| formula | system | method | remark | closest bonding distance of adsorbate O to surface Ta [Å] |
|---|---|---|---|---|
| trifluoroacetylacetone (enol) adsorbed on bare cubic TaN(100), distorted | coverage 0.65 per nm², intact | vdW-DF2 | the thin slab distorts; the surface is metastable, as it has a lower form | 2.07 |